Simulation summary

1. monoclinic HfO2 [P21/c], Al on Hf's site next to La on Hf's site, charge -1, spin 1/2, about C1 symmetry, nucleus: O with 3 Hf at 2.05 to 2.12 Å, 4.76 Å from the atom with the most spin: HSE (remark: this charge is never the stable one) ¹⁷O A$_{iso}$ -4.93 MHz, ¹⁷O dipolar hyperfine coupling T (A∥ = a$_{iso}$ + 2T) -3.26 MHz, ¹⁷O C$_Q$ -0.69 MHz, quadrupolar asymmetry parameter η$_Q$ 0.83, spin-up minus spin-down electron count in the atom's Voronoi cell 0.018 electrons, local s-channel spin population (PAW-sphere projection) 0.001 electrons
2. alpha-Al$_2$O$_3$ [R$\bar{3}$c], N$_{O}$-Cu$_{i}$ complex, charge +3, spin 3/2, about C1 symmetry, nucleus: O with 4 Al at 1.90 to 2.13 Å and 1 Cu at 1.92 Å, 2.74 Å from the atom with the most spin, mean of 2 alike: HSE ¹⁷O A$_{iso}$ -13.3 MHz, ¹⁷O dipolar hyperfine coupling T (A∥ = a$_{iso}$ + 2T) -9.23 MHz, spin-up minus spin-down electron count in the atom's Voronoi cell 0.146 electrons, local s-channel spin population (PAW-sphere projection) 0.006 electrons, local p-channel spin population (PAW-sphere projection) 0.130 electrons